First-principles data

- Si3N4 on the polar faces of GaN, N atom (bonded to 4 Ga at 1.88 to 2.03 Å; 2.9 Å from the defect's centre; 3.2 Å into the GaN from the interface at the N face (000-1) of GaN) at interstitial H (charge +1; 5.2 Å into the GaN from the interface at the N face (000-1) of GaN) in a stack: HSE06 ΔSCF (remark: atoms' shifts narrowly missed their lab check; one small model of the interface) N 1s core-level shift relative to the same atom in the defect-free structure 0.70 eV
- polar-oriented Al0.25Ga0.75N with Si3N4 overlayers, N atom (bonded to 4 Ga at 1.93 to 1.97 Å; 2.3 Å from the defect's centre; 3.8 Å into the Al0.25Ga0.75N from the interface at the metal face (0001) of Al0.25Ga0.75N) at interstitial H (charge -1; 5.1 Å into the Al0.25Ga0.75N from the interface at the metal face (0001) of Al0.25Ga0.75N) in a stack: PBEsol ΔSCF on HSE06 geometries (remark: atoms' shifts narrowly missed their lab check; one small model of the interface) N 1s core-level shift relative to the same atom in the defect-free structure -0.53 eV, initial-state contribution to the N 1s core-level shift relative to the same atom without the defect -0.49 eV, final-state (screening) contribution to the N 1s binding energy shift relative to the same atom in the defect-free structure -0.04 eV